DFT results

r2SCAN+rVV10 on rescaled r2SCAN geometries gives the bound vacancy–hydrogen pair in platinum (Fm-3m) (H next to 3 Pt, including the vacancy's formation, H taken from H2 gas) (remark: not checked against measurements; run without spin, though r2SCAN would give the crystal moments) an E_sol (no ZPE) of 0.69 eV and an impurity solution energy after r2SCAN zero-point correction of 0.72 eV.
r2SCAN+rVV10 gives one He atom in amorphous SiO2 with one OH group to six Si (modelled as Si36O75H6) (at one cell's lowest site, centred 2.94 Å from the nearest atom of the undisturbed glass, closest contact He to O 2.96 Å) (remark: not checked against measurements; the glass is a bond-switching model) a solution energy E_sol (gas-phase reference, negative = bound) of -0.05 eV and a zero-point energy correction to the solution energy of 0.02 eV.
HSE06 on r2SCAN geometries gives Mg_i in amorphous SiO2 (charge +1, Fermi level at mid-gap, mean over cells' lowest sites) (remark: not checked against measurements; a learned potential made the glass) a formation energy with μ_Mg set to the energy of an isolated Mg atom of -1.13 eV.
RPBE on rescaled r2SCAN geometries predicts that the V_Mo–O complex in AlMo3 (Pm-3n) (O next to 1 Al and 3 Mo, including the vacancy's formation, O taken from O2 gas, removed Mo referred to the pure element) (remark: not checked against measurements) has an E_sol (no ZPE) of 1.37 eV and an impurity solution energy after r2SCAN zero-point correction of 1.39 eV.